DFT results

A Cl atom (bonded to Hf, and to In of the surface; one of 2 alike) of intact adsorbed HfCl4 on clean (110) surface of InP (adsorbed at an areal density of 0.68/nm²) was studied in r2SCAN on r2SCAN+rVV10 geometries, where its ground-state q$_{Bader}$(Cl) equals -0.67 e, its Bader charge on Cl in the core-hole state, including the charge of the hole equals 0.01 e and its adsorbate's uptake of Bader electrons in response to core ionisation (overstates the charge transfer) equals 0.25.

Within r2SCAN on r2SCAN+rVV10 geometries, a Cl atom (bonded to 3 Rh of the surface) of reacted AlCl3 (split into AlCl2 (on Rh) and Cl (on Rh)) on bare Rh(111) (coverage 1.01 per nm²) (remark: other products may be lower) is found to have a ground-state q$_{Bader}$(Cl) of -0.39 e, a Bader charge on Cl in the core-hole state, including the charge of the hole of -0.01 e and an adsorbate's uptake of Bader electrons in response to core ionisation (overstates the charge transfer) of 0.66.

A Cl atom (bonded to Al and 2 Ru of the surface) of reacted AlCl3 (split into AlCl2 (on Ru) and Cl (on Al and Ru)) on clean (110) surface of RuAl (adsorbed at an areal density of 1.00/nm²) was studied in r2SCAN on r2SCAN+rVV10 geometries (remark: other products may be lower), where its ground-state q$_{Bader}$(Cl) equals -0.64 e, its Bader charge on Cl in the core-hole state, including the charge of the hole equals -0.12 e and its adsorbate's uptake of Bader electrons in response to core ionisation (overstates the charge transfer) equals 0.54.

Within r2SCAN on r2SCAN+rVV10 geometries, a Cl atom (in Cl3Ge; bonded to Ge, and to Al of the surface; one of 2 alike) of reacted GeCl4 (split into Cl3Ge (on Al and Ni) and Cl (on Al and Ni)) on bare NiAl(110) (coverage 1.08 per nm²) (remark: other products may be lower) is found to have a ground-state q$_{Bader}$(Cl) of -0.64 e, a Bader charge on Cl in the core-hole state, including the charge of the hole of -0.04 e and an adsorbate's uptake of Bader electrons in response to core ionisation (overstates the charge transfer) of 0.60.

A Cl atom (bonded to 3 Mo of the surface) of the adsorbed product of the step SiH2Cl2 → SiH2Cl* + Cl* on pristine molybdenum (110) substrate (adsorbed at an areal density of 0.89/nm²) was studied in r2SCAN on r2SCAN+rVV10 geometries (remark: the product may have lower forms), where its ground-state q$_{Bader}$(Cl) equals -0.64 e, its Bader charge on Cl in the core-hole state, including the charge of the hole equals -0.11 e and its adsorbate's uptake of Bader electrons in response to core ionisation (overstates the charge transfer) equals 0.52.

Within r2SCAN on r2SCAN+rVV10 geometries, a Cl atom (in Cl2Si; bonded to Si) of reacted Si2Cl6 (split into Cl2Si (on Ir), Cl3Si (on Ir) and Cl (on Ir)) on pristine iridium (111) substrate (adsorbed at an areal density of 0.98/nm²) (remark: other products may be lower) is found to have a ground-state q$_{Bader}$(Cl) of -0.73 e, a Bader charge on Cl in the core-hole state, including the charge of the hole of -0.05 e and an adsorbate's uptake of Bader electrons in response to core ionisation (overstates the charge transfer) of 0.95.

A Cl atom (bonded to B, and to Ru of the surface) of intact adsorbed BCl3 on Ru(0001), with a quarter layer of O in hcp hollows (2×2) (coverage 0.99 per nm²) was studied in r2SCAN on r2SCAN+rVV10 geometries (remark: at best metastable, as a reacted form is lower), where its ground-state q$_{Bader}$(Cl) equals -0.59 e, its Bader charge on Cl in the core-hole state, including the charge of the hole equals -0.03 e and its adsorbate's uptake of Bader electrons in response to core ionisation (overstates the charge transfer) equals 0.59.

A Cl atom (bonded to B; accepting 2 H bonds from O) of intact adsorbed BCl3 on amorphous InGaZnO4 with 6.9 OH per nm² (coverage 0.86 per nm²) was studied in r2SCAN on r2SCAN+rVV10 geometries (remark: one small patch, and a learned potential made the glass; the surface is metastable, as it has a lower form; a bond of the surface opens), where its ground-state q$_{Bader}$(Cl) equals -0.72 e, its Bader charge on Cl in the core-hole state, including the charge of the hole equals 0.01 e and its adsorbate's uptake of Bader electrons in response to core ionisation (overstates the charge transfer) equals 0.18.

Cl$_{\mathrm{i}}$ in tetragonal Al$_{2}$Cu (space group I4/mcm) (energetically preferred site, Cl with 4 neighboring Al) was studied in r2SCAN, where its Bader charge on Cl equals -1.19 e and its chlorine atomic volume V from Bader partitioning equals 20.3 Å^3.

Within r2SCAN, an excess chlorine atom in a-Ti$_{42}$Si$_{8}$N$_{50}$ (in one cell, at the most stable site, with nearby atoms Si 2.16, Ti 2.55, Ti 3.09 Å away) (remark: a most stable site has a host atom moved to another place, and a lower one may have been missed; a learned potential made the glass) is found to have a Bader charge on Cl of -0.81 e, an approximate partial volume of Cl of 10.9 Å^3 and a greatest distance moved by a host atom (one of the nitrogen atoms) of 2.69 Å.

A Cl atom (bonded to Si of the surface) of reacted Cl2 (split into CH3Cl (with CH3 from the slab, with no bond to the surface) and Cl (on Si)) on silylated SiO$_{2}$ (α-cristobalite, (101) face) with 2.4 –OSi(CH₃)₃ and 2.4 residual OH per nm² (adsorbed at an areal density of 0.61/nm²) was studied in r2SCAN on r2SCAN+rVV10 geometries (remark: one of several forms of this termination; other products may be lower), where its ground-state q$_{Bader}$(Cl) equals -0.77 e, its Bader charge on Cl in the core-hole state, including the charge of the hole equals 0.02 e and its adsorbate's uptake of Bader electrons in response to core ionisation (overstates the charge transfer) equals 0.24.

Within r2SCAN on r2SCAN+rVV10 geometries, a Cl atom (bonded to Mo, and to Ti of the surface; Cl-Mo 2.37 Å, Cl-surface Ti 2.55 Å) of intact adsorbed MoOCl4 on O-terminated TiN(111) (1 ML of O on the sites of the next N layer, with H on one third of the O atoms) (adsorbed at an areal density of 1.08/nm²) (remark: an idealized termination; a bond of the surface opens) is found to have a ground-state q$_{Bader}$(Cl) of -0.56 e, a Bader charge on Cl in the core-hole state, including the charge of the hole of 0.00 e and an adsorbate's uptake of Bader electrons in response to core ionisation (overstates the charge transfer) of 0.68.

A Cl atom (bonded to Ta; Cl-Ta 2.32 Å; one of 2 alike) of intact adsorbed TaCl5 on surface-hydroxylated m-HfO$_{2}$(-111) (2.3 OH_t and 2.3 OH_br per nm²) (adsorbed at an areal density of 0.76/nm²) was studied in r2SCAN on r2SCAN+rVV10 geometries (remark: a bond of the surface opens), where its ground-state q$_{Bader}$(Cl) equals -0.53 e, its Bader charge on Cl in the core-hole state, including the charge of the hole equals 0.09 e, its adsorbate's uptake of Bader electrons in response to core ionisation (overstates the charge transfer) equals 0.18 and its difference between the highest and lowest initial-state Cl 2p3/2 shifts of like atoms equals 0.25 eV.

Within r2SCAN on r2SCAN+rVV10 geometries, a Cl atom (in Cl3Hf; bonded to Hf; accepting an H bond from N; one of 2 alike) of the adsorbed product of the step N-H* + HfCl4 → N-HfCl3* + HCl on NH$_{2}$/NH-terminated β-Si$_{3}$N$_{4}$(10-10) with 4.5 NH$_{2}$ nm⁻² and 4.5 NH nm⁻² (adsorbed at an areal density of 0.76/nm²) (remark: the product may have lower forms) is found to have a ground-state q$_{Bader}$(Cl) of -0.71 e, a Bader charge on Cl in the core-hole state, including the charge of the hole of 0.04 e, an adsorbate's uptake of Bader electrons in response to core ionisation (overstates the charge transfer) of 0.20 and a difference between the highest and lowest initial-state Cl 2p3/2 shifts of like atoms of 0.09 eV.

A Cl atom (in Cl4Mo; bonded to Mo, and to Ni of the surface) of reacted MoCl5 (split into Cl4Mo (on Ni and Si) and Cl (on Si)) on bare, unpassivated NiSi(010) (space group No. 62, Pnma setting, b shortest) (adsorbed at an areal density of 0.89/nm²) was studied in r2SCAN on r2SCAN+rVV10 geometries (remark: the thin slab distorts; the surface is metastable, as it has a lower form; other products may be lower), where its ground-state q$_{Bader}$(Cl) equals -0.57 e, its Bader charge on Cl in the core-hole state, including the charge of the hole equals -0.02 e and its adsorbate's uptake of Bader electrons in response to core ionisation (overstates the charge transfer) equals 0.65.

Within r2SCAN on r2SCAN+rVV10 geometries, a Cl atom (in ClH2Si; bonded to Si, and to Zr of the surface) of reacted SiH2Cl2 (split into ClH2Si (on O and Zr) and Cl (on Zr)) on bare (-111) surface of monoclinic ZrO$_{2}$ (adsorbed at an areal density of 0.75/nm²) (remark: other products may be lower) is found to have a ground-state q$_{Bader}$(Cl) of -0.76 e, a Bader charge on Cl in the core-hole state, including the charge of the hole of 0.01 e and an adsorbate's uptake of Bader electrons in response to core ionisation (overstates the charge transfer) of 0.16.